Simulation summary

compound	case	functional	remark	result
gaseous TiCp(NH2)⁻	doublet, anion of: amido(cyclopentadienyl)titanium	ωB97X-D3(BJ)	a ground state's spin is unsure; more diffuse functions might bind the anion more; the ion is at best metastable	shortest centre–ligand Ti–C bond distance 2.344 Å; longest Ti–C distance from the central atom to a ligand 2.477 Å; R_Ti–N 1.971 Å; Cnt–Ti–N angle (Cnt = cyclopentadienyl centroid) 144 degrees
gaseous Ti(C5Me5)(NH2)3	-	PBE0-D3(BJ)	-	minimum Ti-C distance from the central atom to a ligand 2.371 Å; longest titanium-carbon distance from centre to ligand 2.387 Å; distance from the central Ti to the ligand N atom 1.909 Å; IAO net atomic charge on the central titanium atom 1.34 e; Bader charge of the central Ti atom 2.08 e
gaseous TiCp2Me2⁻	doublet, anion of: bis(cyclopentadienyl)dimethyltitanium	ωB97X-D3(BJ)	-	shortest centre–ligand Ti–C bond distance 2.225 Å; longest Ti–C distance from the central atom to a ligand 2.452 Å; bond angle ∠(C–Ti–C) 85 degrees; lowest value of ∠C–Ti–Cp 107 degrees; widest angle at titanium between carbon and a cyclopentadienyl ring centroid 108 degrees; θ(Cp-Ti-Cp) 133 degrees
gaseous TiCpH2	name: (cyclopentadienyl)dihydridotitanium	ωB97X-D3(BJ)	-	shortest centre–ligand Ti–C bond distance 2.321 Å; longest Ti–C distance from the central atom to a ligand 2.363 Å; centre-to-ligand Ti–H distance 1.758 Å; Cnt–Ti–H angle (Cnt = cyclopentadienyl centroid) 118 degrees; bond angle ∠(H–Ti–H) 124 degrees
gaseous TiCp(NH2)⁺	doublet, cation of: amido(cyclopentadienyl)titanium	ωB97X-D3(BJ)	-	shortest centre–ligand Ti–C bond distance 2.260 Å; longest Ti–C distance from the central atom to a ligand 2.364 Å; R_Ti–N 1.870 Å; Cnt–Ti–N angle (Cnt = cyclopentadienyl centroid) 163 degrees
gaseous TiCp(NH2)3⁻	doublet, anion of: triamido(cyclopentadienyl)titanium	ωB97X-D3(BJ)	-	shortest centre–ligand Ti–C bond distance 2.402 Å; longest Ti–C distance from the central atom to a ligand 2.533 Å; centre-to-ligand Ti–N distance 2.000 Å; smallest Cp(centroid)–Ti–N angle 108 degrees; largest cyclopentadienyl–Ti–N angle 121 degrees; N-Ti-N bond angle (min.) 89 degrees
gaseous TiCp2HCl	-	PBE0-D3(BJ)	-	minimum Ti-C distance from the central atom to a ligand 2.332 Å; longest titanium-carbon distance from centre to ligand 2.380 Å; distance from the central Ti to the ligand H atom 1.664 Å; distance from the central Ti to the ligand Cl atom 2.296 Å; IAO net atomic charge on the central titanium atom 1.07 e; Bader charge of the central Ti atom 1.78 e
gaseous TiCp2Cl	name: chlorobis(cyclopentadienyl)titanium	ωB97X-D3(BJ)	-	shortest centre–ligand Ti–C bond distance 2.340 Å; longest Ti–C distance from the central atom to a ligand 2.363 Å; R_Ti–Cl 2.319 Å; ∠Cl–Ti–Cp 111 degrees; θ(Cp-Ti-Cp) 138 degrees